r2SCAN+rVV10 predicts that Sn<sub>2</sub>MnBaSe<sub>4</sub> (Cmcm, no. 63) has a ΔE to next VB (same spin) of 0.37 eV.
r2SCAN+U+rVV10 predicts that FeLiNaCl<sub>5</sub> (C2/c, no. 15) has a ΔE to next VB (same spin) of 0.00 eV.